hafnium silicate (space group I4_1/amd), complex of a La-for-Hf substitution and a Ti-for-Hf substitution, charge-state-specific ground-state geometry / HSE06 (remark: not checked against measurements) / algebraically smallest eigenvalue of P_ij, the elastic dipole tensor, in the -1 charge state with E_F at the valence-band edge (positive if the crystal expands): 15.4 eV / intermediate principal component of the defect elastic dipole in charge state -1, Fermi energy at the valence-band maximum, positive for a defect that expands the host: 15.7 eV / highest principal component of the elastic dipole tensor, P_max (charge state -1, Fermi level at the valence band maximum, positive for expansion of the host): 19.7 eV
hafnia (space group Pca2_1), complex of a C-for-O substitution and a F-for-O substitution, charge +1, at a 3-fold site of O, C1 symmetry, local vibrational mode: the only one, an asymmetric Hf-C-Hf stretch / r2SCAN (remark: the structure may be metastable in r2SCAN; may lie within the host's longitudinal optical band) / kinetic energy distribution (KED) fraction for the C atom in the defect: 0.78 / squared amplitude of the normalised mass-weighted eigenvector on one O atom at a distance of 1.63 Å from the defect C: 0.04
the reaction CH3CH(CH3)OH* → CH3CH(CH3)O* + H* on Ru(0001) precovered with 5.9 Cl per nm², 1.02 nm² cell / harmonic transition-state theory on RPBE//rev-vdW-DF2 (remark: any barrier to entering the layer is left out; may be too fast, as any rise to the separated fragments isn't counted) / base-10 logarithm of the reaction probability per incident gas molecule at 300 °C, if not blocked by the layer: -13.4
cubic gallium arsenide, interstitial Ta atom, q = +2, S = 3/2, without phonon–carrier scattering, n_def = 1×10²⁰ cm⁻³ / r2SCAN + T-matrix and Boltzmann transport (remark: this method missed its lab check on dopants that give free carriers; the defect's scattering is probably a little low; leaves out scattering by the defect's spin or reorientation) / phonon thermal conductivity k_ph at 300 K for a Casimir length of 20 nm: 4.96 W m⁻¹ K⁻¹ / phonon thermal conductivity k_ph at 300 K for a Casimir length of 100 nm: 9.07 W m⁻¹ K⁻¹ / phonon thermal conductivity k_ph at 300 K for a Casimir length of 1000 nm: 14.7 W m⁻¹ K⁻¹
wurtzite gallium nitride (space group P6_3mc), complex of an As-for-N substitution and a Fe-for-Ga substitution, charge -1, spin 2, about C1 symmetry, nucleus: Ga with 4 N at 1.90 to 1.96 Å, 3.26 Å from the atom with the most spin / HSE06 (remark: the isotropic part lacks core polarization) / isotropic hf interaction constant a of ⁶⁹Ga: 9.90 MHz / ⁶⁹Ga anisotropic hyperfine parameter b (A∥ = a + 2b): 0.73 MHz
diamond cubic Si (space group Fd-3m), S on Si's site next to S on Si's site, charge +1, spin 1/2, about D3d symmetry, nucleus: Si with 4 Si at 2.35 to 2.36 Å, 4.47 Å from the atom with the most spin, mean of 6 alike / r2SCAN on HSE06 geometries (remark: probably depends on the cell's size; sensitive to the k-mesh; rough, as it's sensitive to the k-mesh; the isotropic part lacks core polarization) / isotropic hyperfine interaction with the ²⁹Si nucleus: -8.88 MHz / ²⁹Si dipolar hyperfine coupling T (A∥ = a_iso + 2T): 0.06 MHz
monoclinic zirconium dioxide (space group P2_1/c), complex of a C-for-O substitution and a Cl-for-O substitution, charge 0, spin 1/2, on the O site with 4 Zr at a mean 2.21 Å and the O site with 3 Zr at a mean 2.09 Å, about C1 symmetry, nucleus: O with 3 Zr at 2.04 to 2.18 Å, 4.27 Å from the atom with the most spin / HSE06 (remark: this charge is never the stable one) / ¹⁷O isotropic hyperfine coupling constant: -4.51 MHz / anisotropic ¹⁷O hyperfine coupling constant b (A∥ = a + 2b): -2.21 MHz / Voronoi atomic spin population ρ: 0.012 electrons / l = 0 projected spin population in the atom's PAW sphere: 0.001 electrons / atomic p spin population ρ_p (PAW sphere): 0.010 electrons
PH2(ads) → PH(ads) + H(ads) on CoSi2(110) with mixed Co/Si termination / harmonic transition-state theory on optB88-vdW//rev-vdW-DF2 (remark: the same calculation in rev-vdW-DF2 missed its lab check on barriers) / log10(k_f/s⁻¹) at 200 °C: 9.9 / log10(k_f/s⁻¹) at 300 °C: 10.5 / log10(k_f/s⁻¹) at 400 °C: 11.0 / log10(k_rev/s⁻¹) at 300 °C, per site at unit coverages: 10.3
a bilayer of SnSSe (Se-Sn-S from the bottom) on SnSSe (S-Sn-Se from the bottom) sliding from AbC AbC to AbC BcA stacking, sites lettered from the bottom, anions in capitals / r2SCAN+rVV10 (remark: not checked against measurements) / a (constrained to the monolayer lattice constant a_ML): 3.736 Å / magnitude of the electrostatic potential step across a lone SnSSe layer on this lattice: 0.301 V / AbC AbC stacking interlayer binding energy: 16.05 meV/Å^2 / interlayer sliding barrier out of the AbC AbC stacking: 20.60 meV per unit cell / areal sliding energy barrier out of AbC AbC stacking: 1.704 meV/Å^2 / sliding barrier relative to AbC BcA stacking: 9.44 meV per unit cell
zirconium silicate (space group I4_1/amd), complex of an Al-for-Si substitution and an interstitial H atom, charge +1, spin 1/2, about C1 symmetry, nucleus: O with 1 Al at 1.81 Å and 2 Zr at 2.23 to 2.34 Å, with the most spin / HSE06 / ¹⁷O isotropic hyperfine coupling constant: -48.4 MHz / anisotropic ¹⁷O hyperfine coupling constant b (A∥ = a + 2b): -125 MHz / C_Q(¹⁷O): -14.5 MHz / quadrupolar asymmetry parameter η_Q: 0.17 / Voronoi atomic spin population ρ: 0.841 electrons / l = 0 projected spin population in the atom's PAW sphere: 0.012 electrons
Ga2O3 (amorphous), H atom (of a hydroxyl; nearest O at 0.991 and 1.68 Å; its O has Ga at 1.86 Å (which has 4 O), Ga at 1.91 Å (5 O)) at interstitial H (charge -1; as a hydroxyl; nearest metals Ga at 2.5 Å, Ga at 2.5 Å, Ga at 2.7 Å, Ga at 3.2 Å and Ga at 3.2 Å) / LAK on r2SCAN geometries (remark: such values missed their lab check, which had only other elements; a learned potential made the glass; metals trap two of the electrons) / ²H C_Q: 0.209 MHz / η_Q: 0.10
a single W adatom on one layer of pseudomorphic Cu on Rh(111) / RPBE (remark: not checked against measurements; the adatom is metastable, as it's lower once it enters or rearranges the surface; it may sink or react before it hops; it's partly embedded in the top layer; the added element's arrangement is assumed) / E_d (hopping, easiest direction): 1.405 eV / exchange-mechanism migration barrier of the adatom at the surface: 0.001 eV
β-Si3N4(0001) with OH and NH coverages of 6.0 and 6.0 nm⁻², band of the bend of NH bonded to two Si (the higher in wavenumber of 2 such; one mode per cell) at the reacting site before the step O-H* + SiMe3(NMe2) → O-SiMe3* + HNMe2, cell covering 1.5 square nanometres / r2SCAN+rVV10 (remark: such values missed their lab check in r2SCAN+rVV10) / band position (harmonic approximation): 1192 1/cm / harmonic vibrational frequency upon H-to-D isotopic substitution: 999 1/cm
pristine titanium (0001) substrate, C atom (in C5H14NSi; bonded to 3 H and Si; one of 3 alike) of reacted SiMe3(NMe2) (split into C5H14NSi (on Ti) and H (on Ti)), coverage 0.84 × 10¹⁴ cm⁻² / PBEsol ΔSCF on r2SCAN+rVV10 geometries (remark: its lab check passed, but had no case like this; other products may be lower; the hole is probably overscreened in this small cell; a charge-transfer final state, so the main line may lie higher) / C 1s BE (vs. E_F, one-point calibration to experiment): 285.24 eV
Si4O5N2/Si(001), Si dangling bond (backed by three Si, a model of the Pb1 centre) with As in place of the Si near the interface, 1.1 Å from interface 2 on the Si side / TASK (remark: one site in one model; one charge is only metastable; the same calculation in HSE06 missed its lab check) / +2/+1 trap level above the silicon valence band edge: -0.78 eV / +2/0 trap level above the silicon valence band edge: -1.06 eV / +1/0 trap level above the silicon valence band edge: -1.34 eV
amorphous SiO2 with a surface OH density of 4.1 nm⁻², band of the scissor of CH2 bonded to two C (one mode per cell) at the reacting site before the step O-H* + O-Ru(EtCp)* → (O)2Ru* + EtCpH (earlier: Ru(EtCp)(dmpd) binds at O-H and loses dmpd as Hdmpd; dmpd = 2,4-dimethylpentadienyl), cell covering 1.5 square nanometres / r2SCAN+rVV10 (remark: not checked against measurements; one small patch, and a learned potential made the glass) / absolute IR intensity A per cell (E-field perpendicular to the surface): 2.1 km/mol
interstitial oxygen close to the interface of o-Hf0.5Zr0.5O2(100) with amorphous SiO2, 0.4 Å into the orthorhombic Hf0.5Zr0.5O2 from interface 1, bonded to 1 Hf + 2 O at charge +2, bonded to 1 Hf + 1 Si + 1 Zr at charge -2, Fermi level at the VBM of orthorhombic Hf0.5Zr0.5O2, against O2 molecules / HSE06 (remark: one site in one model; the defect moves or rebonds away from this site; not checked against measurements) / ΔH_f (q = 0): 1.18 eV / ΔH_f (q = -1): 3.75 eV / ΔH_f (q = -2): 5.30 eV
purple plague (space group Fm-3m), freestanding 0.83-nm-diameter nanowire oriented along the [100] direction, 18 atoms/cell, cell formula Al12Au6 / r2SCAN (remark: this method missed its lab check on elements' work functions) / work function: 4.20 eV
MoBr4* → MoBr3* + Br* on Mo(110) already carrying 10.7 × 10¹⁴ Si adatoms/cm², 1.12 nm² of surface per periodic cell / rev-vdW-DF2 (remark: this method missed its lab check on clean surfaces' barriers; the clean surface's value is doubtful; no saddle was found on the path) / gas-referenced peak energy of the proposed pathway relative to that on the bare surface: 3.93 eV
clean Si(001)-2×1, with its top layer of Ge, neutral S atom on Si's site, 2.36 nm² cell / rev-vdW-DF2//r2SCAN+rVV10 (remark: r2SCAN+rVV10 missed its lab check; its electronic state is in doubt; may include the trapping of the dopant's carrier; the dopant has lost some of that site's bonds) / layer-9-to-layer-6 segregation energy, negative values favour segregation: -0.06 eV
a parallel bilayer of CdI2-type ZnBr2 on PtSe2 with its upper layer shifted 7/12 of the cell's long diagonal from AbC CaB stacking, sites lettered from the bottom, anions in capitals, strained to a common lattice, AbC AbC is at 1/3 / r2SCAN+rVV10 (remark: not checked against measurements) / bilayer energy minus that of the AbC AbC stacking sequence: 3.83 meV per unit cell / distance from the top atomic plane of the lower layer to the bottom atomic plane of the upper layer: 3.297 Å / electrostatic potential jump from the vacuum below to the vacuum above: 152.5 mV
the reaction SiHCl3* → SiCl3* + H* on Co/Si-terminated CoSi(100) precovered with 13.7 Si per nm², 1.17 nm² cell / RPBE//rev-vdW-DF2 (remark: it binds differently on the clean surface; the clean surface's value is doubtful) / E_TS(covered) − E_TS(clean), both relative to the gas phase: 1.21 eV
a-GaZnO (Ga:Zn = 1:2), O atom (bonded to 1 Ga and 3 Zn; 2.99 Å from the defect) at an O vacancy holding one H (charge +1; as H on metal; the missing O was bonded to 1 Ga and 3 Zn; nearest metals Ga at 1.7 Å, Zn at 2.2 Å, Zn at 2.3 Å, Zn at 2.6 Å and Zn at 3.4 Å) / r2SCAN (remark: not checked against measurements; a learned potential made the glass; without the cell's charged background, about 0.2 eV higher per unit of positive charge; with the core hole its sign may differ) / O 1s binding energy shift without final-state effects, relative to the O average in the defect-free film: 0.28 eV / O 1s binding energy shift in the initial-state approximation, relative to the same atom without the defect: 0.03 eV
pristine niobium (100) surface, recoil ejection of Nb from the surface, topmost Nb atom kicked along the outward surface normal, bonded by 9 Nb-Nb bonds, 0.87 nm² supercell, T = 0 K / r2SCAN molecular dynamics (remark: not checked against measurements) / estimated outward kinetic energy of the ejected Nb atom after a recoil of 7.7 eV: 0.36 eV / estimated outward kinetic energy of the ejected Nb atom after a recoil of 10.01 eV: 2.72 eV